Compound	Case	Method	Remark	Energy of mixing from Sn2S2SeTe and Hf2S2SeTe as such sheets [meV/atom]
Hf$_{3}$SnS$_{4}$Se$_{2}$Te$_{2}$	2D sheet	PET-OMAD-S (machine-learned potential)	-	17.09
HfSnS$_{2}$SeTe	2D sheet	LAK	doubtful: it includes the strain energy of another functional's geometry	26.21